{"formula": "Mg5ZnO6", "sg": "C2/m", "xc": "HSE06@PBE", "computed maximum bandgap in the neighbourhood of the Fermi energy [eV]": 5.496, "computed electronic gap between occupied and empty levels [eV]": 5.496}
{"formula": "Ru2P (diruthenium phosphide)", "sg": "#62", "case": "(010)-oriented surface, 5.8 Å film", "xc": "GGA-PBEsol", "mean distance to the closest neighbouring atom [Å]": 2.313, "z_max − z_min of the slab's atomic positions [Å]": 4.011, "separation of the closest pair of atoms [Å]": 2.279}
{"formula": "ordered InP0.5Sb0.5", "sg": "#115", "case": "neutral phosphorus monovacancy, 32-atom cell", "xc": "GGA-PBEsol", "average outward displacement of the defect's nearest neighbors [Å]": -0.324, "maximum host-atom displacement Δr_max [Å]": 0.555}
{"formula": "diamond cubic silicon", "xc": "PW91", "speed of sound (longitudinal, polycrystalline) [km/s]": 8.704, "speed of sound (shear waves, polycrystal) [km/s]": 5.247, "θD from the mean sound velocity [K]": 631.5, "expt.": "longitudinal speed of sound = 8.4 km/s (298 K), transverse speed of sound = 5.33 km/s, Debye temperature = 640 K"}
{"formula": "AuSn2Sb2", "sg": "#15", "case": "(001)-oriented surface, 9.8 Å film", "xc": "GGA-PBEsol", "surface energy [J/m^2]": 0.43}
{"formula": "TaSe4", "sg": "#124", "xc": "GGA-PBEsol", "remark": "doubtful: it includes the strain energy of another functional's geometry", "enthalpy of formation [eV atom⁻¹]": -0.53}
{"formula": "Ge2Si5", "sg": "Imm2", "case": "P substituting for Ge (site 4 of 4), 1 in 8", "xc": "MS2", "remark": "doubtful: it includes the strain energy of another functional's geometry", "ΔE_sub [eV]": 0.31}
{"formula": "Li2ZrSiO5", "sg": "P4/nmm", "xc": "MACE-MPA-0 (machine-learned potential)", "atomic volume [Å3/atom]": 11.3}